Simulation summary

According to r2SCAN meta-GGA, monoclinic CrW2 (C2/m, No. 12) has a heat of formation of 0.16 eV/atom. According to MS1, tetragonal BaSrF2Br2 (P4mm, No. 99) has a heat of formation of -3.22 eV/atom. According to rVV10, Ta2MoSe4Te2 (P3m1) has a heat of formation of -0.53 eV/atom. According to r²SCAN+D4, rhombohedral LaBr2 (R3m, No. 160) ((0001) in-plane biaxial strain of +2.4%) (remark: doubtful: the average over energy may be far from the value at the Fermi level itself, and can even change the other way) has an electronic DOS in a window of about ±0.2 eV centered on the Fermi energy of 1.527 states/eV per atom. At the GGA-PBEsol level, Mn3SnGe2 (P6/mmm) shows an elastic stiffness c13 of 72.59 GPa, an elastic stiffness c33 of 251.8 GPa, an elastic stiffness c44 of 79.42 GPa, a highest spin magnetic moment among all atomic sites of 1.993 Bohr magnetons, a ν (Hill average) of 0.243 and a longitudinal acoustic velocity (polycrystalline average) of 5.822 km/s. At the DFT-LDA level, Mg2FeH6 (Fm-3m) (remark: doubtful) shows a hole effective mass (harmonic mean over directions) of 6.996 m₀. According to MACE-MPA-0 (machine-learned potential), cubic Cu3Cd (Pm-3m, No. 221) has a cell volume per atom of 14.1 Å^3/atom. According to GGA-PBEsol, tetragonal CsKMg2As2 (P4mm, No. 99) has a cell volume per atom of 28.7 Å^3/atom.